Simulation summary

Crystal & Symmetry & Case & Functional & Shortest Ge–S separation, defect charge +2 [Å] & Displacement of Ge from the lattice site in charge state +2 [Å] & Shortest Ge–S separation, defect charge 0 [Å] & Displacement of Ge from the lattice site in charge state 0 [Å] \\
\hline
Zn4SeS3 & P-43m & Ge on Zn's site, an ordered alloy & HSE06 & 2.25 & 0.04 & 2.55 & 0.27 \\